Simulation summary

compound, symmetry, system, method, remark, E_form [eV], experimental value
hexagonal Mo2N, "P63/mmc, No. 194", "neutral molybdenum-site vacancy, 24-atom cell, Mo-rich growth conditions", DFT (PBE), -, 2.38, -
rhombohedral GaAl3As3Bi, "R3m, No. 160", "neutral gallium-site vacancy, 32-atom host supercell, chemical potentials taken from the elemental phases", PET-OMat-S (machine-learned potential), -, 2.62, -
HgZnS2, Cm, "neutral S vacancy (site 4 of 6), 36-atom cell, from the pure elements", SevenNet-0 (machine-learned potential), -, 1.51, -
rhombohedral graphite (C), "R-3m, No. 166", "neutral vacancy, 32-atom host supercell, chemical potentials taken from the elemental phases", DFT-LDA, doubtful: it includes the strain energy of another functional's geometry, 8.30, "C (graphite, P63/mmc): vacancy formation energy 7 eV (experimental estimate)"
monoclinic NbTaO5, "C2/m, No. 12", "neutral tantalum-site vacancy, 28-atom host supercell, chemical potentials taken from the elemental phases", r2SCAN+rVV10, doubtful: it includes the strain energy of another functional's geometry, 18.07, -
tetragonal Hf2GeSiO8, "I-4, No. 82", "neutral hafnium-site vacancy (site 2 of 2), 24-atom host supercell, chemical potentials taken from the elemental phases", DFT (PBEsol), -, 17.92, -
α-Ti, -, "neutral vacancy, 36-atom host supercell, chemical potentials taken from the elemental phases", DFT (PBE), -, 2.06, Ti (P63/mmc): vacancy formation energy 1.27 eV
orthorhombic CsTeSeO6, "Imma, No. 74", "neutral tellurium-site vacancy, 36-atom host supercell, chemical potentials taken from the elemental phases", DFT (PBE), doubtful, 8.18, -
Ga2Al2N3As, P3m1, "neutral Al-on-As antisite, 32-atom cell, from the pure elements", DFT (PBE), doubtful, -0.27, -
orthorhombic ordered W0.75Mo0.25S2, "Pmm2, No. 25", "neutral molybdenum-on-tungsten antisite defect (site 1 of 3), 24-atom host supercell, chemical potentials taken from the elemental phases", r2SCAN meta-GGA, doubtful: it includes the strain energy of another functional's geometry, -0.23, -
rock-salt PbTe, -, "neutral tellurium-site vacancy, 32-atom cell, Te-rich growth conditions", r2SCAN meta-GGA, -, 2.27, -
trigonal WTaS2Se2, "P3m1, No. 156", "neutral sulfur-site vacancy (next to 3 W), 24-atom host supercell, chemical potentials taken from the elemental phases", PBE+D3(BJ), -, 3.92, -
hexagonal Ga2InAu2, "P63/mmc, No. 194", "neutral gold-on-indium antisite defect, 30-atom host supercell, chemical potentials taken from the elemental phases", DFT (PBE), -, 0.65, -
rhombohedral AlInO3, "R32, No. 155", "neutral indium-on-aluminum antisite defect, 40-atom host supercell, chemical potentials taken from the elemental phases", DFT (PBE), -, 3.76, -
monoclinic Zn6S2Se3Te, "Pm, No. 6", "neutral sulfur-site vacancy (site 2 of 2), 24-atom host supercell, chemical potentials taken from the elemental phases", DFT (PBEsol), -, 3.69, -
trigonal SnHfS4, "P-3m1, No. 164", "neutral sulfur-site vacancy (next to 3 Sn), 24-atom host supercell, chemical potentials taken from the elemental phases", DFT (PBE), doubtful: it includes the strain energy of another functional's geometry, 1.27, -
Ge7Si3, Cm, "neutral Ge vacancy (site 3 of 7), 30-atom cell, Ge-rich", DFT (PBE), doubtful, 3.09, -
HfZr3CN3, Amm2, "neutral N-on-C antisite, 32-atom cell, from the pure elements", r2SCAN meta-GGA, -, -1.45, -
triclinic Al3Na7O8, "P-1, No. 2", "neutral aluminum-site vacancy (site 1 of 3), 36-atom host supercell, chemical potentials taken from the elemental phases", DFT (PBEsol), -, 11.99, -
triclinic VTiHf2O8, "P1, No. 1", "neutral hafnium-site vacancy (site 1 of 2), 36-atom host supercell, chemical potentials taken from the elemental phases", r2SCAN+D3(BJ), doubtful: it includes the strain energy of another functional's geometry, 10.13, -
monoclinic ordered Ge0.25Si0.75O2, "C2, No. 5", "neutral silicon-site vacancy (site 2 of 2), 24-atom host supercell, chemical potentials taken from the elemental phases", DFT (PBE), doubtful: it includes the strain energy of another functional's geometry, 14.42, -
Cd5ZnS3Se3, P3m1, "neutral Se vacancy (site 2 of 3), 48-atom cell, from the pure elements", PET-OMAD-S (machine-learned potential), -, 2.51, -
monoclinic AlSc5N6, "P2/m, No. 10", "neutral nitrogen-site vacancy (site 3 of 4), 24-atom host supercell, chemical potentials taken from the elemental phases", SCAN, doubtful: it includes the strain energy of another functional's geometry, 4.02, -
trigonal ZnHg3Cd2Te6, "P3m1, No. 156", "neutral cadmium-on-mercury antisite defect (site 2 of 3), 36-atom host supercell, chemical potentials taken from the elemental phases", MACE-MPA-0 (machine-learned potential), -, -0.60, -
monoclinic ordered Si0.5Ge0.5, "Pm, No. 6", "neutral germanium self-interstitial, 32-atom cell, Si-rich growth conditions", DFT (PBEsol), doubtful: it includes the strain energy of another functional's geometry, 2.48, -
hexagonal Cu3Au, "P-6m2, No. 187", "neutral gold-on-copper antisite defect (next to 12 Cu), 36-atom cell, Au-rich growth conditions", DFT (PBE), doubtful: it includes the strain energy of another functional's geometry, 0.24, -
trigonal Al3In3N4P2, "P3m1, No. 156", "neutral indium-on-aluminum antisite defect (next to 3 N and 1 P), 36-atom host supercell, chemical potentials taken from the elemental phases", DFT (PBE), -, 0.87, -
monoclinic AlGa2N3, "Cm, No. 8", "neutral nitrogen-site vacancy (site 3 of 6), 36-atom host supercell, chemical potentials taken from the elemental phases", r2SCAN+D4, doubtful: it includes the strain energy of another functional's geometry, 4.50, -
Ta2NbC3, P-3m1, "neutral Nb vacancy, 24-atom cell, from the pure elements", DFT (PBE), doubtful: it includes the strain energy of another functional's geometry, 4.11, -
trigonal WVSi2C4, "P3m1, No. 156", "neutral carbon-site vacancy (next to 3 Si and 1 V), 32-atom host supercell, chemical potentials taken from the elemental phases", PBE+rVV10L, doubtful: it includes the strain energy of another functional's geometry, 1.90, -
monoclinic SnGe2SiO8, "C2/m, No. 12", "neutral tin-on-germanium antisite defect, 36-atom host supercell, chemical potentials taken from the elemental phases", DFT (PBE), doubtful: it includes the strain energy of another functional's geometry, 1.35, -
hexagonal TiSiC2, "P63mc, No. 186", "neutral carbon-site vacancy (next to 3 Si and 1 Ti), 32-atom host supercell, chemical potentials taken from the elemental phases", PET-OMat-S+D3(BJ) (machine-learned potential), -, 1.50, -